Calculations on a strontium dopant on an aluminum site in wurtzite aluminum nitride [#186] (charge 0, spin 1/2, about Cs symmetry, nucleus: N with 4 Al at 1.85 to 1.90 Å, 2.73 Å from the atom with the most spin, mean of 2 alike) with DFT-HSE06 yield a PAW-sphere p spin population of the atom of 0.040 electrons.
Calculations on a pair made of a silicon dopant on a zirconium site and the oxygen vacancy in monoclinic zirconia (charge +1, spin 1/2, on the O site with 3 Zr at a mean 2.09 Å, about C1 symmetry, nucleus: O with 3 Zr at 2.05 to 2.13 Å, 3.49 Å from the atom with the most spin) with DFT-HSE06 (remark: this charge is never the stable one) yield a PAW-sphere p spin population of the atom of 0.013 electrons.
With DFT-HSE06, we obtain for a pair made of an aluminum dopant on a zirconium site and a lanthanum dopant on a hafnium site in HfZrO4 (HZO) [#7] (polar orthorhombic phase, Hf and Zr in alternate (001) planes, charge -1, spin 1/2, about C1 symmetry, nucleus: O with 1 Al at 1.88 Å, 1 Hf at 2.11 Å, 1 O at 2.11 Å and 1 La at 2.49 Å, with the most spin) (remark: this charge is never the stable one) a PAW-sphere p spin population of the atom of 0.418 electrons.
With DFT-HSE06, we obtain for a pair made of a fluorine dopant on an oxygen site and a gallium dopant on a magnesium site in periclase (magnesium oxide) (charge +1, spin 1/2, about C4v symmetry, nucleus: O with 5 Mg at 2.09 to 2.13 Å and 1 Ga at 2.15 Å, 2.15 Å from the atom with the most spin, mean of 4 alike) (remark: this charge is never the stable one) a PAW-sphere p spin population of the atom of 0.061 electrons.
With DFT-HSE06, we obtain for a pair made of a silicon dopant on an aluminum site and the oxygen self-interstitial in α-alumina (charge 0, spin 1/2, about C1 symmetry, nucleus: O with 1 Si at 1.70 Å and 3 Al at 1.90 to 2.02 Å, 2.08 Å from the atom with the most spin) (remark: this charge is never the stable one) a PAW-sphere p spin population of the atom of 0.034 electrons.
With DFT-HSE06, we obtain for a pair made of a gallium dopant on a silicon site and a tin dopant on a silicon site in alpha-quartz silica (charge 0, spin 1/2, about C1 symmetry, nucleus: O with 1 Si at 1.60 Å and 1 Ga at 1.78 Å, 2.68 Å from the atom with the most spin) a PAW-sphere p spin population of the atom of 0.057 electrons.
Calculations on a pair made of an arsenic dopant on a nitrogen site and a lithium dopant on a gallium site in wurtzite gallium nitride (charge +1, spin 1/2, about C1 symmetry, nucleus: N with 1 Li at 1.89 Å and 3 Ga at 1.90 to 1.93 Å, 2.75 Å from the atom with the most spin) with DFT-HSE06 (remark: a lower, rearranged state exists) yield a PAW-sphere p spin population of the atom of 0.116 electrons.
Calculations on a pair made of an aluminum dopant on a hafnium site and a silicon dopant on a hafnium site in orthorhombic HfO2 (hafnium oxide) [#29] (charge 0, spin 1/2, about C1 symmetry, nucleus: O with 1 Si at 1.66 Å and 2 Hf at 2.19 to 2.34 Å, 2.57 Å from the atom with the most spin) with DFT-HSE06 (remark: a lower, rearranged state exists; the electron may be partly the host's own) yield a PAW-sphere p spin population of the atom of 0.052 electrons.
Calculations on a beryllium dopant on an indium site in cubic indium oxide (charge 0, spin 1/2, on the In site with 6 O at a mean 2.19 Å, about C1 symmetry, nucleus: O with 3 In at 2.18 to 2.25 Å, with the most spin) with DFT-HSE06 (remark: a lower, rearranged state exists) yield a PAW-sphere p spin population of the atom of 0.694 electrons.
With DFT-HSE06, we obtain for Al on B's site next to Be on B's site in h-BN [P63/mmc] (at the measured lattice, charge +1, spin 1, about C1 symmetry, nucleus: N with 2 B at 1.44 to 1.45 Å and 1 Be at 1.58 Å, 2.73 Å from the atom with the most spin) a PAW-sphere p spin population of the atom of 0.296 electrons.
Calculations on a pair made of a hafnium dopant on a gallium site and the oxygen self-interstitial in beta-gallium oxide [#12] (charge 0, spin 1/2, on the Ga site with 6 O at a mean 2.00 Å, about C1 symmetry, nucleus: O with 2 Ga at 1.86 to 1.92 Å, 1 Hf at 2.05 Å and 1 O at 2.05 Å, 2.05 Å from the atom with the most spin) with DFT-HSE06 (remark: this charge is never the stable one) yield a PAW-sphere p spin population of the atom of 0.232 electrons.
Calculations on a pair made of a boron dopant on a silicon site and a silicon-on-hafnium antisite defect in tetragonal HfSiO4 (hafnium silicate) [#141] (charge 0, spin 1/2, about C1 symmetry, nucleus: O with 1 Si at 1.59 Å and 1 Hf at 2.00 Å, 2.12 Å from the atom with the most spin) with DFT-HSE06 (remark: a lower, rearranged state exists) yield a PAW-sphere p spin population of the atom of 0.208 electrons.
Calculations on a pair made of a hafnium dopant on a silicon site and a silicon-on-nitrogen antisite defect in β-silicon nitride (charge 0, spin 1/2, on the N site with 3 Si at a mean 1.74 Å, about C1 symmetry, nucleus: N with 3 Si at 1.71 to 1.72 Å, 3.87 Å from the atom with the most spin) with DFT-HSE06 yield a PAW-sphere p spin population of the atom of 0.014 electrons.